* clean TiN(100) surface, tris(acetylacetonato)iridium adsorbed, slab cell with a surface area of 1.78 nm²: transition-state theory on r²SCAN+rVV10 (remark: not checked against measurements; the adsorbed molecule has a nearly broken bond) Arrhenius desorption activation energy of the intact molecule at 250 °C 3.89 eV, log10 of the frequency factor for molecular desorption in s⁻¹ at 250 °C 21.9, log10 of the rate constant for non-dissociative desorption in s⁻¹ at 150 °C -24.4, log10 of the rate constant for non-dissociative desorption in s⁻¹ at 250 °C -15.5, log10 of the rate constant for non-dissociative desorption in s⁻¹ at 350 °C -9.5, log10 of the rate constant for non-dissociative desorption in s⁻¹ at 450 °C -5.2
* OH-terminated amorphous HfO2 (6.7 OH nm⁻²), trimethylindium adsorbed on a full inhibitor layer of butanethiol (bound by BuSH + OH* → C4H9S* + H2O; 3.3 per nm²), slab cell with a surface area of 1.19 nm²: transition-state theory on rev-vdW-DF2//r²SCAN+rVV10 (remark: not checked against measurements; one patch of a glass that a learned potential made; with estimated vibrations) Arrhenius desorption activation energy of the intact molecule at 250 °C 0.77 eV, log10 of the rate constant for non-dissociative desorption in s⁻¹ at 150 °C 9.9, log10 of the rate constant for non-dissociative desorption in s⁻¹ at 250 °C 11.6, log10 of the rate constant for non-dissociative desorption in s⁻¹ at 350 °C 12.8